{"compound": "orthorhombic TaO₂I", "space_group": "Cmcm", "method": "r²SCAN, of the electrons alone", "double refraction": 0.203, "optical refractive index": 2.483}
{"compound": "TlTaCl6", "space_group": "C2/c", "method": "r²SCAN, of the electrons alone, at long wavelengths", "double refraction": 0.080, "optical refractive index": 2.012}
{"compound": "BiAuO2", "space_group": "C2/c", "method": "r²SCAN, of the electrons alone", "double refraction": 0.611, "optical refractive index": 2.587}
{"compound": "tetragonal NaAlBr₄", "space_group": "I4̄2m", "method": "r²SCAN, of the electrons alone, at long wavelengths", "double refraction": 0.009, "optical refractive index": 1.661}
{"compound": "monoclinic Pb(N₃)Cl", "space_group": "P2₁/m", "method": "r²SCAN, of the electrons alone, at long wavelengths", "double refraction": 0.618, "optical refractive index": 2.226}
{"compound": "rhombohedral Sn₂SeI₂", "space_group": "R3̄m", "method": "r²SCAN, of the electrons alone, at long wavelengths", "double refraction": 0.746, "optical refractive index": 3.229}
{"compound": "β-Li₃PO₄", "experimental value": "refractive index = 1.55 (lithiophosphate, at 589 nm, least principal value)", "method": "r²SCAN, of the electrons alone, at long wavelengths", "double refraction": 0.013, "optical refractive index": 1.566}
{"compound": "NaPb2BiTe4", "space_group": "P2/m", "method": "r²SCAN, of the electrons alone, at long wavelengths", "double refraction": 0.452, "optical refractive index": 5.002}
{"compound": "tetragonal LiAuF₄", "space_group": "I4/mcm", "method": "r²SCAN, of the electrons alone, at long wavelengths", "double refraction": 0.083, "optical refractive index": 1.665}
{"compound": "tetragonal AgGaSnSe₄", "space_group": "I4̄", "method": "r²SCAN, of the electrons alone, at long wavelengths", "double refraction": 0.017, "optical refractive index": 2.769}
{"compound": "triclinic LiCu₅Be(BF₄)F₁₂", "space_group": "P1", "method": "PBEsol+U, of the electrons alone, at long wavelengths", "double refraction": 0.074}
{"compound": "rhombohedral Rb₂Cd(SeO₃)₂", "space_group": "R3̄m", "method": "HSE06, of the electrons alone, at long wavelengths", "double refraction": 0.147, "optical refractive index": 1.697}
{"compound": "orthorhombic Li₂HgBr₄", "space_group": "Pmn2₁", "method": "r²SCAN, of the electrons alone, at long wavelengths", "double refraction": 0.020, "optical refractive index": 1.841}
{"compound": "orthorhombic RbBiCl₃F", "space_group": "Pmma", "method": "r²SCAN, of the electrons alone, at long wavelengths", "double refraction": 0.332, "optical refractive index": 1.839}
{"compound": "orthorhombic LiCaAs", "space_group": "Pnma", "method": "r²SCAN, of the electrons alone, at long wavelengths", "double refraction": 0.047, "optical refractive index": 2.808}
{"compound": "Rb2GeBr2Cl2", "space_group": "I4/mmm", "method": "r²SCAN, of the electrons alone, at long wavelengths", "double refraction": 0.671, "optical refractive index": 2.185}
{"compound": "monoclinic CsRb₂I₆Br", "space_group": "C2/m", "method": "r²SCAN, of the electrons alone, at long wavelengths", "double refraction": 0.827, "optical refractive index": 2.022}
{"compound": "orthorhombic CsRb₂BiF₆", "space_group": "Pmmm", "method": "HSE06, of the electrons alone, at long wavelengths", "double refraction": 0.028, "optical refractive index": 1.518}
{"compound": "B2 NaCl", "experimental value": "NaCl (Fm-3m): refractive index = 1.54 (visible)", "method": "r²SCAN, of the electrons alone, at long wavelengths", "double refraction": 0.000, "optical refractive index": 1.613}
{"compound": "rock-salt TlBr", "experimental value": "TlBr (cubic, Pm-3m): refractive index = 2.339 (at 10000 nm)", "method": "r²SCAN, of the electrons alone", "double refraction": 0.000, "optical refractive index": 2.172}
{"compound": "monoclinic Bi₂InS₄Cl", "space_group": "C2/m", "method": "r²SCAN, of the electrons alone, at long wavelengths", "double refraction": 0.264, "optical refractive index": 3.014}
{"compound": "TlGeBrCl2", "space_group": "Cm", "method": "r²SCAN, of the electrons alone, at long wavelengths", "double refraction": 0.321, "optical refractive index": 2.264}
{"compound": "tetragonal SnS", "space_group": "I4₁/amd", "experimental value": "SnS (orthorhombic): refractive index = 3.6 (single crystal, infrared, extrapolated to zero wavelength, excluding lattice and free-carrier parts, infrared reflection)", "method": "r²SCAN, of the electrons alone, at long wavelengths", "double refraction": 0.879, "optical refractive index": 4.080}
{"compound": "orthorhombic KAg₂P", "space_group": "Fddd", "method": "r²SCAN, of the electrons alone, at long wavelengths", "double refraction": 0.517, "optical refractive index": 2.921}
{"compound": "cubic SrI₂", "space_group": "Fm3̄m", "experimental value": "SrI2 (Pbca): refractive index = 2.05 (at 435 nm, Eu-doped)", "method": "r²SCAN, of the electrons alone", "double refraction": 0.000, "optical refractive index": 1.912}
{"compound": "tetragonal CsAuBr₃ perovskite", "space_group": "I4/mmm", "method": "r²SCAN, of the electrons alone, at long wavelengths", "double refraction": 1.961, "optical refractive index": 3.480}
{"compound": "monoclinic K₂P₂O₅F₂", "space_group": "C2/c", "method": "r²SCAN, of the electrons alone, at long wavelengths", "double refraction": 0.034, "optical refractive index": 1.467}
{"compound": "monoclinic NbO₂(ClO₂)", "space_group": "C2", "method": "r²SCAN, of the electrons alone, at long wavelengths", "double refraction": 0.237, "optical refractive index": 2.051}